SrCaSeCl2 (P3m1) by r²SCAN+rVV10 => STH binding energy 0.33 eV, energy of the self-trapped hole level above the valence band maximum 1.26 eV, hole hopping activation energy E_a 0.02 eV
BaLa2O2F4 (I4/mmm, tetragonal) by r²SCAN+rVV10 => STH binding energy 0.74 eV, energy of the self-trapped hole level above the valence band maximum 2.13 eV, hole hopping activation energy E_a 0.00 eV
lithium calcium oxide (Li2CaO2) (P-3m1, trigonal) by DFT (r2SCAN) => STH binding energy 0.44 eV, energy of the self-trapped hole level above the valence band maximum 1.46 eV
ZnSO4 (I-4) by DFT (r2SCAN) => STH binding energy 0.93 eV, energy of the self-trapped hole level above the valence band maximum 2.44 eV
orthorhombic indium vanadate by r²SCAN+rVV10 => STH binding energy 0.27 eV, energy of the self-trapped hole level above the valence band maximum 1.11 eV
trigonal yttrium oxyfluoride by r²SCAN+rVV10 => STH binding energy 0.94 eV, energy of the self-trapped hole level above the valence band maximum 2.71 eV, hole hopping activation energy E_a 0.15 eV
Cs2CdSiO4 (I-4, tetragonal) by DFT (r2SCAN) => STH binding energy 0.73 eV, energy of the self-trapped hole level above the valence band maximum 1.90 eV
BaSrF4 (P4/nmm) by r²SCAN+rVV10 => STH binding energy 1.88 eV, energy of the self-trapped hole level above the valence band maximum 4.54 eV
CsK2NaV2O6F2 (P-3m1, trigonal) by DFT (r2SCAN) => STH binding energy 0.66 eV, energy of the self-trapped hole level above the valence band maximum 1.60 eV
CsRb2BiV2O8 (P-3m1) by DFT (r2SCAN) => STH binding energy 0.83 eV, energy of the self-trapped hole level above the valence band maximum 1.78 eV
HgAlP3O9 (P-6c2, hexagonal) by DFT (r2SCAN) => STH binding energy 0.51 eV, energy of the self-trapped hole level above the valence band maximum 1.16 eV
BeGeCl4 (P2_1/m, monoclinic) by r²SCAN+rVV10 => STH binding energy 0.66 eV, energy of the self-trapped hole level above the valence band maximum 2.05 eV
Zn4B6O13 (I-43m, cubic) by DFT (r2SCAN) => STH binding energy 0.63 eV, energy of the self-trapped hole level above the valence band maximum 1.78 eV
PON (phosphorus oxynitride) (I2_12_12_1, orthorhombic) by DFT (r2SCAN) => STH binding energy 0.47 eV, energy of the self-trapped hole level above the valence band maximum 1.44 eV
Cs2PtF6 (cesium hexafluoroplatinate(IV)) (P-3m1, trigonal) by DFT (r2SCAN) => STH binding energy 0.93 eV, energy of the self-trapped hole level above the valence band maximum 1.99 eV
BaZn(CO3)2 (R-3, rhombohedral) by DFT (r2SCAN) => STH binding energy 1.12 eV, energy of the self-trapped hole level above the valence band maximum 2.53 eV